Computed values

Sr4Mg2SbAs3 (Cm) was studied in r2SCAN+rVV10 (remark: doubtful: it includes the strain energy of another functional's geometry), where its alloy formation enthalpy from the Cmc21 parent compounds Sr2MgSb2 and Sr2MgAs2 equals 4.623 meV per atom.